Computed values

formula  space group  system  method  remark  result
near-interface regular oxygen atom, a-Al2O3 on a-InGaZn4O7  -  0.4 Å into the amorphous Al2O3 from interface 2, total charge +1, reaction: O-H → H on another O, sought towards the channel's middle  r2SCAN + harmonic transition-state theory  one path at one site in one model; only H's modes are counted; no tunnelling; not checked against measurements  hydrogen-to-deuterium isotope effect on the forward reaction rate at 125 °C 3.9; hydrogen-to-deuterium isotope effect on the forward reaction rate at 400 °C 2.4; hydrogen-to-deuterium isotope effect on the backward reaction rate at 125 °C 3.7; hydrogen-to-deuterium isotope effect on the backward reaction rate at 400 °C 2.4
beta-Si3N4  -  complex of a N vacancy and substitutional Al on the Si site (V_N–Al_Si), S = 1/2 center of charge +1 and roughly Cs symmetry, on the N site coordinated by 3 Si at 1.73 Å on average  HSE06  this charge is never the stable one  integrated spin density summed over all Al sites 0.09 electrons; integrated spin density summed over all N sites 0.34 electrons; integrated spin density summed over all Si sites 0.57 electrons
gaseous AsMe2(iBu)  -  -  PBE0-D3(BJ)  -  dipole moment μ 0.94 D; highest occupied molecular orbital eigenvalue, ε_HOMO -6.44 eV; calculated H-L gap 6.27 eV; E_ZPVE 514.5 kJ mol⁻¹; standard entropy S° at 298 K 431 J/(mol K); harmonic frequency of the strongest IR band 3036 cm-1
isolated Mo atom on a single MoSe2 layer  -  -  r2SCAN+rVV10  functionals disagree on its spin  minimum adatom–Se distance in the ground-state adsorption geometry 2.71 Å; height above the topmost atom of the clean surface at the most stable adsorption site 1.92 Å; Bader partial charge at the energetically preferred site 0.48 e; abs(μ_spin) on the adatom (Hirshfeld, lowest site) 4.67 Bohr magnetons
MoS2 monolayer after replacement of 5.7 S/nm² with 2 O per S  -  periodic surface cell, 1.40 nm² in area  r2SCAN+rVV10  a rebuilt layer, which a real surface needn't reach; from a provisional projection  bond-averaged O-Mo ICOHP for added O atoms with Mo coordination number 3 -3.76 eV; mean ICOBI per O–Mo bond, added O with 3 Mo neighbors 0.57
amorphous In2O3  -  10 non-hydroxyl O atoms (those within 4 Å of the defect) at interstitial H (charge -1; as a hydroxyl; nearest metals In at 2.4 Å, In at 2.5 Å, In at 2.6 Å, In at 2.8 Å and In at 3.1 Å)  r2SCAN  not checked against measurements; a learned potential made the glass; the structure isn't a minimum in HSE06; metals trap two of the electrons, and in HSE06 such forms are almost never as stable as charge +1; includes a lasting rearrangement of the glass; without the cell's charged background, about 0.2 eV higher per unit of positive charge  average initial-state O 1s core-level binding energy shift relative to the same atoms in the defect-free structure 0.05 eV
Cu2Al3  P-3m1  Al on Cu's site  PBEsol + dilute-defect thermodynamics  not checked against measurements  effective energy of formation of the defect at low temperature, stoichiometric crystal 1.40 eV
Σ17(530)[001] STGB in fcc Au  -  -  RPBE  not checked against measurements  W_sep (work of separation) 1.06 J m⁻²
quartz (SiO2)  P3221, #154  complex of substitutional N on the O site and substitutional B on the Si site (N_O–B_Si), Q = 0, S = 1, ~C1  HSE06  the ground state is unsure; HSE06, which gave the structure, may spread the hole too far  integrated spin density summed over all B sites -0.02 electrons; integrated spin density summed over all N sites 1.75 electrons; integrated spin density summed over all O sites 0.25 electrons; integrated spin density summed over all Si sites 0.02 electrons
gaseous NH2Br  -  name: bromoamine  ωB97M-V//ωB97X-D3(BJ)  -  cation relaxation energy (E_relaxed − E_neutral geometry) -0.65 eV
amorphous In-Ga-Zn oxide (In:Ga:Zn = 3:1:2)  -  O atom (neighbours Zn at 1.94 Å (which has 5 O), In at 2.00 Å (5 O), In at 2.08 Å (5 O); 3.76 Å from the defect) at interstitial H (charge -1; as H on metal; nearest metals In at 1.7 Å, Zn at 2.4 Å, Zn at 2.4 Å, Zn at 2.5 Å and In at 2.8 Å)  r2SCAN ΔSCF  not checked against measurements; a learned potential made the glass; usually not the lowest form at this charge; without the cell's charged background, about 0.2 eV higher per unit of positive charge  O 1s core-level shift (CLS) from the mean O binding energy in the pristine film -0.82 eV
pristine ruthenium (0001) substrate  -  Ru atom (bonded to 8 C, and to 3 Ru of the surface) of intact adsorbed (benzene)(1,3-cyclohexadiene)ruthenium, adsorbate coverage of 0.99 per nm²  r2SCAN ΔSCF on r2SCAN+rVV10 geometries  not checked against measurements; partly dissociated, with a bond stretched by over 18%; at best metastable, as a reacted form is lower; less sure for a transition metal in a compound  core-level Ru 3d5/2 binding-energy shift (relative to Ru bonded to 10 C in gaseous Ru(C6H6)(chd), after adding the adsorbate-free surface's work function) -0.26 eV; initial-state part of the Ru 3d5/2 shift (relative to Ru bonded to 10 C in gaseous Ru(C6H6)(chd), after adding the adsorbate-free surface's work function) 2.23 eV; final-state (screening) part of the Ru 3d5/2 shift (relative to Ru bonded to 10 C in gaseous Ru(C6H6)(chd), after adding the adsorbate-free surface's work function) -2.49 eV
tetragonal (P42/nmc) Hf0.5Zr0.5O2 co-doped with Al on 6.25% and Y on 6.25% of the cation sites, with compensating vacancies on 3.12% of the O sites  -  relaxed lattice parameters and positions (zero stress), one Hf14Zr14Al2Y2O62 SQS, no configurational averaging  r2SCAN+rVV10  not checked against measurements; the tetragonal cell is distorted, and is tetragonal only on average  shortest pseudocubic lattice parameter 5.091 Å; intermediate pseudocubic lattice constant 5.098 Å; pseudocubic long-axis length 5.146 Å
a-Ta2O5 (4.7 OH/nm²)  -  reaction Ru(PhEt)(Et-chd) → Ru(PhEt)* + Et-chd (Ru(PhEt)(Et-chd) = (1-ethyl-1,4-cyclohexadiene)(ethylbenzene)ruthenium), 1.27 nm² of surface per supercell  rev-vdW-DF2//r2SCAN+rVV10  r2SCAN+rVV10 missed its lab check on barriers; a lower path may exist; a structure isn't fully relaxed; one patch of a glass that a learned potential made; the saddle may be that of another motion; the slab has a lower form  activation energy from the adsorbed state 2.73 eV; E_TS − E(separated reactants) 1.48 eV
corundum (Al2O3)  -  complex of H at an interstitial site and substitutional Ge on the Al site (H_i–Ge_Al), charge +1, spin 1/2, about C1 symmetry, nucleus: Ge with 5 O at 1.82 to 2.14 Å, part of the defect and with the most spin  r2SCAN on HSE06 geometries  this charge is never the stable one; the isotropic part lacks core polarization  ⁷³Ge isotropic HF parameter a -1376 MHz; anisotropic ⁷³Ge hyperfine coupling constant b (A∥ = a + 2b) -7.91 MHz
Si(100)-(2×1), with one Cl on each dimer atom  -  surface Cl atom (bonded to Mo of the adsorbate; 2.4 Å above the adsorbate-free surface's top heavy atom) beside reacted MoO2Cl2 (turned into Cl3MoO2 (with Cl from the slab, on Si)), coverage 0.85 per nm²  r2SCAN on r2SCAN+rVV10 geometries  other products may be lower  ground-state q_Bader(Cl) -0.42 e
clean (100) surface of TiN  -  Hf atom (in Cl3Hf; bonded to 3 Cl, and to N of the surface) of the adsorbed product of the step HfCl4 → HfCl3* + Cl*, adsorbate coverage of 0.86 per nm²  r2SCAN on r2SCAN+rVV10 geometries  the program warned about the relaxation's electronic state; the product may have lower forms  ground-state q_Bader(Hf) 2.03 e; final-state Bader charge of Hf, including the core-hole charge 1.69 e; core-hole-induced increase in the adsorbate's Bader electron count (overestimates CT) 1.21
rutile cell of 8 TiO2 formula units with 2 Ti replaced with Ga and 1 O atom removed  -  coherent epitaxial (101) film on RuO2, most stable of the arrangements tested, P1 structure, in the ideal rutile frame  r2SCAN+rVV10  this method missed its lab check; for one orientation of the dopants; r2SCAN+rVV10 missed a lab check of how strain shifts anatase's soft mode; undoped rutile TiO2 comes out much too soft  frequency of the soft mode polarized along a 69 cm-1; soft-mode frequency along the b axis 69 cm-1; soft-mode frequency along the c axis 141 cm-1; ratio of the soft-mode dielectric strength to the ionic permittivity along a 0.13; soft-mode share of the b-axis lattice permittivity 0.14; soft-mode fraction of the ionic dielectric constant along c 0.24
Rh  Fm-3m  r2SCAN structure  LAK + Boltzmann transport with a constant mean free path  the same calculation in r2SCAN missed its lab check  ordinary R_H at 295 K (low-field limit, negative if electron-like) 0.015 ×10⁻¹⁰ m³/C
Σ = 9 (114) symmetric tilt boundary about [1-10] in bcc molybdenum decorated with interstitial boron  -  GB coverage of one B atom per 0.21 nm², uniaxial strain along the GB normal at 0 K with no lateral strain, 36-site bicrystal supercell, shortest dimension 4.5 Å, 14 Å between GBs, zero strain at the solute-free bicrystal length, positive in tension  RPBE  not fully relaxed  tensile stress at 24% strain 24.5 GPa
pristine platinum (111) surface  -  one impact of a neutral 4 eV Xe atom, target at 0 K, bombarded at 45° to the normal, line of incidence 0.97 and 1.34 Å from two Pt atoms in the top surface plane, depth zero at the highest host atom, negative on the vacuum side  r2SCAN molecular dynamics  one trajectory, not a mean  depth z of the projectile 166.8 fs into the simulation -1.98 Å; depth z of the projectile 172.8 fs into the simulation -1.99 Å; depth z of the projectile 244.8 fs into the simulation -2.68 Å; depth z of the projectile 280.8 fs into the simulation -3.13 Å; depth z of the projectile 316.8 fs into the simulation -3.59 Å; depth z of the projectile 388.8 fs into the simulation -4.48 Å
ZrSi2  Cmcm  off-center F on Si's site, the 4c Si site whose nearest neighbor is Si at 2.60 Å  PBEsol + defect scattering theory  not checked against measurements  average residual resistivity per at.% over crystal directions, dilute limit 34.5 μΩ cm per at.%
amorphous In-Ga-Zn oxide (In:Ga:Zn = 4:1:1)  -  O atom (bonded to 2 In and 1 Zn; 3.77 Å from the defect) at interstitial H (charge -1; as a hydroxyl; nearest metals In at 2.4 Å, In at 2.4 Å, In at 2.5 Å, In at 2.9 Å and Ga at 3.0 Å)  r2SCAN  such values missed their lab check; a learned potential made the glass; metals trap two of the electrons, and in HSE06 such forms are almost never as stable as charge +1; includes a lasting rearrangement of the glass  ¹⁷O quadrupole coupling C_Q (eQV_zz/h) 4.96 MHz; EFG asymmetry parameter η 0.48
hydroxylated m-ZrO2(-111) at a bridging OH coverage of 4.5 nm⁻²  -  surface Zr atom (bonded to 7 O, and to F of the adsorbate; 0.9 Å below the adsorbate-free surface's top heavy atom) beside reacted XeF2 (split into Xe (with no bond to the surface) and 2 × F (on Zr)), adsorbate coverage of 0.75 per nm²  r2SCAN ΔSCF on r2SCAN+rVV10 geometries  its lab check passed, but had no case like this; other products may be lower; less sure for a transition metal in a compound  Zr 3d5/2 CLS relative to the substrate component 0.33 eV; initial-state contribution to the Zr 3d5/2 core-level shift relative to the substrate peak 0.04 eV; final-state relaxation term in BE(Zr 3d5/2) − BE(substrate Zr 3d5/2) 0.29 eV